## MAX-phase CGaMo₂, lithium incorporated on the molybdenum sublattice, site fraction 1/16
optB88-vdW results
density of states within about 0.4 eV of the Fermi energy: 0.554 states/eV per atom